First-principles data

We ran r²SCAN on CuSi₂P₃ in Cc and found that its field gradient Vzz (Cu) is -1.80 ×10²¹ V/m², its field gradient's asymmetry (Cu) is 0.96, its quadrupole coupling size (Cu) is 9.57 MHz and its highest NQR line (Cu) is 5.46 MHz.
We ran r2SCAN+rVV10 on CuAs₂Se in P3m1 and found that its field gradient Vzz (Cu) is 0.47 ×10²¹ V/m², its field gradient's asymmetry (Cu) is 0.00, its quadrupole coupling size (Cu) is 2.48 MHz, its highest NQR line (Cu) is 1.24 MHz, its field gradient Vzz (Se) is -1.09 ×10²¹ V/m² and its field gradient's asymmetry (Se) is 0.00.
We ran r2SCAN+rVV10 on TlScSnTe3 in P21/m and found that its field gradient Vzz (Sn) is -7.89 ×10²¹ V/m² and its field gradient's asymmetry (Sn) is 0.76.
When SrPd₅Sn₃ in Cmcm is calculated with r²SCAN, the field gradient Vzz (Sr) is 0.10 ×10²¹ V/m², the field gradient's asymmetry (Sr) is 0.71, the quadrupole coupling size (Sr) is 0.755 MHz and the highest NQR line (Sr) is 0.120 MHz.
When Ag₂PoAt in P-1 is calculated with r2SCAN+rVV10, the field gradient Vzz (Po) is 103 ×10²¹ V/m², the field gradient's asymmetry (Po) is 0.61, the field gradient Vzz (At) is 38.3 ×10²¹ V/m² and the field gradient's asymmetry (At) is 0.29.
We ran r²SCAN on YSc₃O₆ in Ia-3 and found that its field gradient Vzz (Y) is 13.1 ×10²¹ V/m², its field gradient's asymmetry (Y) is 0.00, its field gradient Vzz (Sc) is -1.83 ×10²¹ V/m², its field gradient's asymmetry (Sc) is 0.40, its quadrupole coupling size (Sc) is 9.73 MHz and its highest NQR line (Sc) is 2.05 MHz.
We ran r²SCAN on Mg₂Pd₄GaSn in R-3m and found that its field gradient Vzz (Mg) is 0.20 ×10²¹ V/m², its field gradient's asymmetry (Mg) is 0.00, its quadrupole coupling size (Mg) is 0.972 MHz, its highest NQR line (Mg) is 0.292 MHz, its field gradient Vzz (Ga) is -0.71 ×10²¹ V/m² and its field gradient's asymmetry (Ga) is 0.00.
When CaLa₃Rh in Pm-3m is calculated with r²SCAN, the field gradient Vzz (Ca) is 0.00 ×10²¹ V/m², the field gradient Vzz (La) is -3.56 ×10²¹ V/m², the field gradient's asymmetry (La) is 0.00, the quadrupole coupling size (La) is 17.7 MHz, the highest NQR line (La) is 3.80 MHz and the field gradient Vzz (Rh) is 0.00 ×10²¹ V/m².
When YFeW₂O₈ in P-1 is calculated with r2SCAN+U, the field gradient Vzz (Y) is -5.72 ×10²¹ V/m², the field gradient's asymmetry (Y) is 0.59, the field gradient Vzz (Fe) is 13.3 ×10²¹ V/m² and the field gradient's asymmetry (Fe) is 0.30.
We ran r²SCAN on TmCoSn in Pnma and found that its field gradient Vzz (Co) is 4.12 ×10²¹ V/m², its field gradient's asymmetry (Co) is 0.48, its quadrupole coupling size (Co) is 41.8 MHz, its highest NQR line (Co) is 8.75 MHz, its field gradient Vzz (Sn) is 6.09 ×10²¹ V/m² and its field gradient's asymmetry (Sn) is 0.46.
When Ba₃ZrOs₂O₉ in P6₃/mmc is calculated with r²SCAN, the field gradient Vzz (Zr) is 1.69 ×10²¹ V/m², the field gradient's asymmetry (Zr) is 0.00, the quadrupole coupling size (Zr) is 7.19 MHz and the highest NQR line (Zr) is 2.16 MHz.
We ran r2SCAN+rVV10 on Na2Ce2US6 in C2/m and found that its field gradient Vzz (Na) is -0.23 ×10²¹ V/m², its field gradient's asymmetry (Na) is 0.29, its quadrupole coupling size (Na) is 0.570 MHz and its highest NQR line (Na) is 0.289 MHz.